Calculations on YNiPb (Pnma) with r²SCAN yield a percentage lattice strain Δa/a at 1% volume dilatation of 0.44, a percent change in lattice parameter b per 1% change in volume of 0.34 and a per cent change in c-axis length for a unit-cell volume change of 1 per cent of 0.22.
With r²SCAN, we obtain for α-TeO2 (P41212) a percentage lattice strain Δa/a at 1% volume dilatation of 0.35 and a per cent change in c-axis length for a unit-cell volume change of 1 per cent of 0.30.
With r²SCAN, we obtain for barium platinum zirconium oxide (Ba3Pt2ZrO9) (#194) a percentage lattice strain Δa/a at 1% volume dilatation of 0.36 and a per cent change in c-axis length for a unit-cell volume change of 1 per cent of 0.28.
With r²SCAN, we obtain for sodium aluminum molybdate (#15) a percentage lattice strain Δa/a at 1% volume dilatation of 0.08, a percent change in lattice parameter b per 1% change in volume of 0.24 and a per cent change in c-axis length for a unit-cell volume change of 1 per cent of 0.68.
With r²SCAN+rVV10, we obtain for Bi3AsS3 (#11) a percentage lattice strain Δa/a at 1% volume dilatation of 0.51, a percent change in lattice parameter b per 1% change in volume of 0.08 and a per cent change in c-axis length for a unit-cell volume change of 1 per cent of 0.41.
With r²SCAN+rVV10, we obtain for InGaAlSb3 (Imm2) a percentage lattice strain Δa/a at 1% volume dilatation of 0.34, a percent change in lattice parameter b per 1% change in volume of 0.34 and a per cent change in c-axis length for a unit-cell volume change of 1 per cent of 0.32.
With r²SCAN, we obtain for V3Sb2 (C2/m) a percentage lattice strain Δa/a at 1% volume dilatation of 0.25, a percent change in lattice parameter b per 1% change in volume of 0.50 and a per cent change in c-axis length for a unit-cell volume change of 1 per cent of 0.27.
With r²SCAN+rVV10, we obtain for BiSbS3 (#62) a percentage lattice strain Δa/a at 1% volume dilatation of 0.62, a percent change in lattice parameter b per 1% change in volume of 0.12 and a per cent change in c-axis length for a unit-cell volume change of 1 per cent of 0.25.
Calculations on Li3As (P63/mmc) with r²SCAN yield a percentage lattice strain Δa/a at 1% volume dilatation of 0.32 and a per cent change in c-axis length for a unit-cell volume change of 1 per cent of 0.36.
Calculations on intermetallic La5NiPb3 (#193) with r²SCAN yield a percentage lattice strain Δa/a at 1% volume dilatation of 0.21 and a per cent change in c-axis length for a unit-cell volume change of 1 per cent of 0.57.
Calculations on scandium rhodium silicide (Sc5Rh4Si10) (#127) with r²SCAN yield a percentage lattice strain Δa/a at 1% volume dilatation of 0.31 and a per cent change in c-axis length for a unit-cell volume change of 1 per cent of 0.39.
With r²SCAN, we obtain for HfMnSi (Pnma) a percentage lattice strain Δa/a at 1% volume dilatation of 0.33, a percent change in lattice parameter b per 1% change in volume of 0.30 and a per cent change in c-axis length for a unit-cell volume change of 1 per cent of 0.37.